crystal & symmetry & functional & calculated minimum direct energy gap [eV] & density [g/cm3] & ΔE vs. competing phases [meV per atom] \\
\hline
AlBS3 & Cmc2_1 & HSE06+D3 & 1.68 & 2.67 & 71 \\